Calculated properties

DFT (PBEsol) gives V$_{2}$Mo$_{3}$H (I$\bar{4}$m2, tetragonal) a bulk modulus of 247 GPa.